Calculated properties

model SiOCH: methylated a-SiO2, 2.8 Si-CH3 nm⁻², 1.4 OH nm⁻², reaction C-H* + RuO4 → C-(RuO4·H)* at a full inhibitor layer of HCOOH (bound by HCOOH + OH* → CHO2* + H2O; 1.4 per nm²), A = 1.45 nm², P = 10 Pa by transition-state theory on HSE06-D3(BJ)//r2SCAN+rVV10 (remark: not checked against measurements; one patch of a glass that a learned potential made; the slab may have a lower form; with estimated vibrations) → decadic logarithm of the rate coefficient in s⁻¹ for reaction out of the adsorbed state at 250 °C 0.5
amorphous Al2O3 with 7.2 OH/nm², reaction MoO2Br2 → MoO2Br* + Br* at a full inhibitor layer of bis(dimethylamino)dimethylsilane (bound by SiMe2(NMe2)2 + H* → SiC4H12N* + C2H7N; 1.8 per nm²), less one molecule per cell,, A = 1.11 nm², P = 10 Pa by transition-state theory on optB88-vdW//r2SCAN+rVV10 (remark: not checked against measurements; one patch of a glass that a learned potential made; the slab has a lower form; with estimated vibrations) → decadic logarithm of the rate coefficient in s⁻¹ for reaction out of the adsorbed state at 400 °C 3.0
amorphous HfO2 with 6.7 OH/nm², reaction O-H* + Hf(NEtMe)4 → O-Hf(NEtMe)3* + HNEtMe (Hf(NEtMe)4 = tetrakis(ethylmethylamido)hafnium) at a full inhibitor layer of aniline (bound by aniline + OH* → C6H6N* + H2O; 4.2 per nm²), less one molecule per cell,, A = 1.19 nm², P = 10 Pa by transition-state theory on optB88-vdW//r2SCAN+rVV10 (remark: not checked against measurements; a surface atom is drawn up, over an unknown barrier; an unconfirmed saddle; crowded by its periodic images; one patch of a glass that a learned potential made; with estimated vibrations) → decadic logarithm of the rate coefficient in s⁻¹ for reaction out of the adsorbed state at 250 °C 3.5
a-Si3N4 with 4.3 NH2/nm² and 4.3 NH/nm², reaction [C4H11N]* + MoCl5 → [C4H11N]·MoCl5 at a full inhibitor layer of butylamine (bound by BuNH2 → C4H11N*; 1.7 per nm²), A = 1.16 nm², P = 10 Pa by transition-state theory on HSE06-D3(BJ)//r2SCAN+rVV10 (remark: not checked against measurements; an unconfirmed saddle; its edge-sharing tetrahedra may be unusually reactive; its electronic state is in doubt; one patch of a glass that a learned potential made; the slab has a lower form; with estimated vibrations) → decadic logarithm of the rate coefficient in s⁻¹ for reaction out of the adsorbed state at 400 °C -1.2
bare Ru(0001), reaction Hf(OtBu)4 → Hf(OtBu)3* + OtBu* (Hf(OtBu)4 = tetrakis(tert-butoxo)hafnium) at a full inhibitor layer of 3-hexyne (bound by hexyne → C6H9* + ½ H2; 3.2 per nm²), 1.57 nm² cell, gas at 10 Pa by transition-state theory on optB88-vdW//r2SCAN+rVV10 (remark: not checked against measurements; from a constrained structure, not a true saddle; the inhibitors move aside, over an unknown barrier; with estimated vibrations) → decadic logarithm of the rate coefficient in s⁻¹ for reaction out of the adsorbed state at 250 °C -39.9
bare W(110), reaction HfCpCl3 → C5H4Cl3Hf* + H* (by C-H scission; HfCpCl3 = trichloro(cyclopentadienyl)hafnium) at a full inhibitor layer of acetylacetone (enol) (bound by Hacac → C5H7O2* + ½ H2; 2.7 per nm²), 1.48 nm² cell, gas at 10 Pa by transition-state theory on optB88-vdW//r2SCAN+rVV10 (remark: not checked against measurements; with estimated vibrations) → decadic logarithm of the rate coefficient in s⁻¹ for reaction out of the adsorbed state at 250 °C -17.9